PBE0-D3(BJ) predicts that the gas-phase reaction SiCl3(OiPr) → SiCl2(OiPr) + Cl has a Si-Cl bond length to the leaving ligand in the reactant of 2.036 angstrom, a total Wiberg-Mayer bond order to the dissociating ligand of 0.88, a relaxed force constant of the dissociating bond of 288 N/m, a QTAIM charge of the leaving ligand in the reactant of -0.76 e and an electronic dissociation energy to unrelaxed fragments of 467 kJ/mol.